compound & symmetry & functional & result \\
\hline
LaPtP (lanthanum platinum phosphide) & #109 & r²SCAN & density ρ 9.519 g/cm³; mean nearest-neighbor separation 2.663 angstrom; a-axis lattice constant 4.180 angstrom; cell length c 14.57 angstrom; average Pt-site bond length (3 nearest neighbors) 2.421 angstrom \\
La2 S1 Se1 Te1 & P2/m, no. 10 & r2SCAN+D3(BJ) & density ρ 5.065 g/cm³; mean nearest-neighbor separation 2.962 angstrom; a-axis lattice constant 7.678 angstrom; cell length b 4.450 angstrom; cell length c 10.11 angstrom; lattice angle β of the conventional cell 101.4 ° \\
Ca$_2$CdNSb & #123 & r²SCAN & density ρ 5.068 g/cm³; mean nearest-neighbor separation 2.540 angstrom; a-axis lattice constant 4.899 angstrom; cell length c 4.483 angstrom; average Cd-site bond length (2 nearest neighbors) 2.242 angstrom \\
Ag$_5$BrI$_4$ & #139 & r²SCAN & density ρ 6.707 g/cm³; mean nearest-neighbor separation 2.956 angstrom; a-axis lattice constant 4.301 angstrom; cell length c 30.17 angstrom; average Ag-site bond length (6 nearest neighbors) 3.033 angstrom \\